At the rev-vdW-DF2 level, the surface reaction CH$_3$CH$_2$I* → CH$_3$CHI* + H* on the (111) face of iridium at an initial methylcyclopentadienyl (MeCp) coverage of 1.9 nm⁻² (lateral cell area: 1.61 nm²) (remark: this method missed its lab check on clean surfaces' barriers; the barrier may be too high, as the path starts above the reactants' lowest state; the clean surface's cell may differ in width) shows a TS energy shift, covered minus clean surface, gas-referenced of 0.46 eV.

At the r2SCAN on HSE06 geometries level, Tc on Al's site in wurtzite AlN in P63mc (charge +1, spin 1/2, about Cs symmetry, nucleus: Al with 4 N at 1.86 to 1.92 Å, 3.14 Å from the atom with the most spin, mean of 2 alike) shows an e²qQ/h of ²⁷Al of 5.12 MHz and an integrated spin magnetization in the atom's Voronoi volume of 0.005 electrons.

According to LDA, wurtzite GaN alloyed with Sr and Zr at 4.17% and 4.17% of the cation sites, respectively (stress-free, single Ga$_{44}$Sr$_2$Zr$_2$N$_{48}$ special quasirandom structure, collective polarization reversal through the hexagonal-BN-like intermediate) (remark: not checked against measurements) has an energy barrier to polarisation reversal, ΔE$_b$ of 418.4 meV per formula unit, an energy difference between the reversed and initial states at fixed dopant positions of 6.8 meV per formula unit and a spontaneous polarisation along c, taken as half the switched charge of 130.9 μC cm⁻².

At the DD-PBE0 on HSE06 geometries level, the Sc-vacancy pair (ScZr–VO) in monoclinic zirconia in P2$_1$/c, No. 14 (charge +2, spin 1/2, on the O site with 3 Zr at a mean 2.09 Å, about C1 symmetry, nucleus: Zr with 6 O at 2.03 to 2.26 Å, 3.61 Å from the atom with the most spin) (remark: the sign means little, as η is near 1) shows a C$_Q$(⁹¹Zr) of 45.7 MHz.

At the r2SCAN level, a Ti atom (bonded to 5 N at 2.07 to 2.16 Å; 2.2 Å from the defect's centre; 4.3 Å into the electrode from the electrode's other outer plane) at an N vacancy (4.3 Å into the electrode from the electrode's outer plane) in a stack of monoclinic ZrO2(010) between TiN(001) electrodes with 5.5 more O per nm² (remark: one small model of the interface) shows a Bader charge on Ti in the ground state of 1.53 e.

At the r2SCAN on HSE06 geometries level, the Al-W pair (AlZr–WHf) in HZO in Pc, No. 7 (polar o-phase, (001) planes stacked Hf/Zr/Hf/Zr, q = 0, spin state S = 1/2, local symmetry ~C1) shows a summed spin population Σρ(Al) of 0.00 electrons, a summed spin population Σρ(Hf) of 0.02 electrons, a summed spin population Σρ(O) of 0.21 electrons, a summed spin population Σρ(W) of 0.73 electrons and a summed spin population Σρ(Zr) of 0.03 electrons.

At the r2SCAN level, Pd on Ga's site in zinc-blende GaAs in F-43m (net spin 3 μB at charge 0 and 2 μB at charge -1) (remark: the spin is unsure; such energies were too low in their lab check) shows a vertical photoluminescence energy for electron capture at charge 0 of 0.41 eV, a vertical optical transition energy for electron ionization at q = -1 of 0.66 eV, a vertical PL energy, valence band hole captured by the defect at q = -1 of 0.30 eV and a vertical valence-band-to-defect transition energy, initial charge 0 of 0.55 eV.

According to TASK, H interstitial near the o-Hf$_{0.5}$Zr$_{0.5}$O$_2$(100)/a-Al$_2$O$_3$ interface (3.6 Å inside a-Al$_2$O$_3$ from interface 1, coordinated by 1 O (q = +1) or 2 Al (q = -1)) (remark: one site in one model; shallow levels aren't counted; includes a wider rearrangement of the stack) has a preferred charge state with E$_F$ at the top of the valence band of orthorhombic Hf$_{0.5}$Zr$_{0.5}$O$_2$ of 1 e and a stable charge q for E$_F$ at the CBM of orthorhombic Hf$_{0.5}$Zr$_{0.5}$O$_2$ of -1 e.

According to HSE06 ΔSCF on r2SCAN+rVV10 geometries, a C atom (in a molecule with no bond to the surface; bonded to 2 H, O and C) of intact adsorbed BuOH on (101) face of alpha-cristobalite SiO$_2$ with 2.4 O-bound trimethylsilyl groups and 2.4 OH groups per square nanometre (adsorbed at an areal density of 0.61/nm²) (remark: its lab check passed, but had no case like this; one of several forms of this termination) has a C 1s binding energy (referenced to the vacuum level of the adsorbate-free surface, calibrated to one measured line) of 291.04 eV.

At the LAK on r2SCAN geometries level, an O atom (bonded to 3 In and 1 Zn; 3.45 Å from the defect) at interstitial H (charge +1; as a hydroxyl; nearest metals Zn at 2.4 Å, Zn at 2.5 Å, Zn at 2.5 Å, In at 2.8 Å and Zn at 2.9 Å) in amorphous In-Zn oxide (In:Zn = 2:1) (remark: such values missed their lab check; a learned potential made the glass; the sign means little, as η is near 1) shows an oxygen-17 quadrupolar coupling C_Q of -2.69 MHz.

According to B3LYP-D4/C-PCM, the aqueous cleavage of the Si-H bond of Si(CH3)3-H (a cluster model of hydrogen-rich SiC or SiCO) by HF (3 extra explicit H2O, [etchant] = 1 M, direct route, no adduct) (remark: this method missed its lab check) has a Gibbs free energy increase at 25 °C between the two points that define the ωB97M-V barrier of 145.8 kJ/mol.

At the RPBE//rev-vdW-DF2 level, the conversion of adsorbed CH$_3$CH$_2$OH to adsorbed CH$_3$CH$_2$O plus adsorbed hydrogen on Rh(111) covered beforehand by 1.3 hfac per nm² (1.57 nm² cell, hfac: hexafluoroacetylacetonate) shows a barrier height from the adsorbed reactant to the transition state of 1.25 eV and a reverse activation energy relative to the separately adsorbed products of 1.17 eV.

According to r2SCAN on HSE06 geometries, the Al-B pair (AlB–BN) in h-boron nitride (at the measured lattice, charge +1, spin 1/2, about Cs symmetry, nucleus: N with 3 B at 1.45 to 1.47 Å, 2.41 Å from the atom with the most spin, mean of 2 alike) has a ¹⁴N quadrupole coupling constant e²qQ/h of -0.36 MHz and an integrated spin magnetization in the atom's Voronoi volume of 0.031 electrons.

At the HSE06 + one-dimensional multiphonon theory level, interstitial H in α-quartz GeO2 in P3121 (net spin 1 μB at charge 0 and 0 μB at charge -1) (remark: one charge is never the lowest (negative U); one vibration describes it poorly; such values missed their lab check badly, and real capture can be far faster) shows a direct multiphonon electron capture cross-section at 300 K, charge state 0 of 3.5e-15 cm², a direct multiphonon electron capture cross-section at 150 K, charge state 0 of 2.3e-16 cm², a direct multiphonon electron capture cross-section at 450 K, charge state 0 of 1e-14 cm², an electron capture coefficient C$_n$ at 300 K by direct multiphonon capture, initial charge state 0 of 6.3e-08 cm³/s and a local Arrhenius activation energy of the electron-capture cross-section σ$_n$ at about 300 K, trap charge 0 before capture of 0.08 eV.

At the LC-ωPBE-D3(BJ)/SMD//B3LYP-D4 level, the aqueous cleavage of the Si-O bond of Si(OH)3-OH by water (helped by ethylenediamine) (microsolvated by 3 extra waters, 1 mol/L etchant, associative route) (remark: this method missed its lab check) shows a Gibbs energy of activation at 25 °C taken as the largest increase from the reactants or any preceding minimum of 52.1 kJ/mol and a log10 of the per-bond transition state theory rate in s⁻¹ at 25 °C in 1 M etchant of 3.7.

At the rev-vdW-DF2 level, the band of the O-H stretch of OH bonded to two Hf (one mode per cell) at the reacting site before the step O-MoF5* + H2O → O-MoF4(OH)* + HF (earlier: MoF6 binds at O-H and loses F as HF) on hydroxylated monoclinic HfO$_2$(-111) slab carrying 2.3 bridging and 2.3 terminal OH groups per square nanometer (A$_{cell}$ = 1.3 nm²) (remark: other bonds also changed, which the equation doesn't show) shows a mean length of the bonds involved in the stretch of 0.970 Å.

At the r2SCAN+rVV10 level, a vacuum-separated Hf$_{0.5}$Zr$_{0.5}$O$_2$ (010) slab containing 6 cation planes and constructed from the non-centrosymmetric orthorhombic structure (space group Pca2_1) (polar axis c, Hf and Zr in alternate planes, 2×1 cell, bare, doped with 1 Si for Hf per 53 Å² cell, dopants in the outermost cation layer) (remark: not checked against measurements) shows an average ECN of Si of 4.0, an average Si bond length of 1.639 Å, an average atoms-in-molecules (AIM) charge on silicon of 3.21 e and a mean change of the bond vectors well away from the dopants of 0.01 Å.

At the r2SCAN level, an H atom (of a hydroxyl; nearest O at 0.982 and 2.07 Å; its O has Ga at 1.93 Å (which has 4 O), Zn at 2.06 Å (4 O), In at 2.31 Å (6 O)) at interstitial H (charge +1; as a hydroxyl; nearest metals Ga at 2.4 Å, Zn at 2.5 Å, Ga at 2.7 Å, Zn at 2.8 Å and In at 2.9 Å) in amorphous In-Ga-Zn-O (In:Ga:Zn = 1:1:2) (remark: such values missed their lab check, which had only other elements; a learned potential made the glass) shows a C_Q(²H) of 0.246 MHz and a η (EFG) of 0.01.

According to harmonic transition-state theory on optB88-vdW//rev-vdW-DF2, adsorbed SiFCH$_3$ splitting into adsorbed CH$_3$ and SiF on tetragonal MoSi$_2$(110) with Mo/Si termination (remark: the same calculation in rev-vdW-DF2 missed its lab check on barriers) has a log10 of the forward rate constant in s⁻¹ at 200 °C of 4.1, a log10 of the forward rate constant in s⁻¹ at 300 °C of 5.4, a log10 of the forward rate constant in s⁻¹ at 400 °C of 6.4 and a log10 of the backward rate constant in site⁻¹ s⁻¹ at 300 °C and unit coverages of 9.9.

According to DLPNO-CCSD(T)/CBS//B3LYP-D4 plus ωB97M-V/SMD solvation with no outer waters and a literature proton hydration energy, the ionization of [WO$_2$(C$_2$H$_4$O$_2$)$_2$(OH)$_2$] in water to its conjugate base [WO$_2$(C$_2$H$_3$O$_2$)$_2$(OH)(H$_2$O)]⁻ and H⁺ (ligand, in any protonation state: acetate) (remark: the same calculation in ωB97M-V/SMD missed its lab check; the method's mean absolute error on like measurements is 4.4 log units) has a pK_a at 25 °C of 0.8.

According to optB88-vdW//rev-vdW-DF2, the surface dissociation step CH$_3$NC* + * → CH$_2$NC* + H* on Al/Ru-terminated RuAl(110) (remark: the same calculation in rev-vdW-DF2 missed its lab check) has a barrier height from the adsorbed reactant to the transition state of 0.99 eV.

According to r2SCAN, Ru diffusion along the coincidence interface of Rh(111) with β-Si3N4(0001) (matched at 25:3 surface cells, rotated by 30°, Si3N4 strained by 2% and 2%) (remark: this method missed its lab check; an idealized interface) has an excess energy of Ru on a substitutional site over the most favorable Ru configuration there of 0.00 eV, a relative energy of the substitutional Ru–vacancy pair on Rh sites, referenced to the most stable Ru state there of 0.73 eV and an E(Ru interstitial or interstitialcy) − E(most stable Ru state there) of 1.38 eV.

At the LDA level, the perovskite modification of KNbO$_3$ (epitaxial (111) film, -2% in-plane biaxial strain, R3m symmetry, axes a$_{pc}$ ≤ b$_{pc}$ ≤ c$_{pc}$) (remark: not checked against measurements) shows an average polar displacement of Nb along a of 0.068 Å, an average polar displacement of Nb along b of 0.072 Å and a site-averaged Nb polar displacement δ$_c$ of 0.072 Å.

At the HSE06 on r2SCAN geometries level, an O atom (bonded to 2 In, 1 Ga and 1 Zn; 3.78 Å from the defect) at an O vacancy (charge +2; the missing O was bonded to 2 In and 2 Zn; nearest metals Zn at 2.1 Å, In at 2.2 Å, In at 2.3 Å, Zn at 2.5 Å and Ga at 2.7 Å) in InGaZnO$_4$ (amorphous, quench rate = 3 K/ps) (remark: such values missed their lab check; a learned potential made the glass; includes a lasting rearrangement of the glass) shows an oxygen-17 quadrupolar coupling C_Q of 2.29 MHz.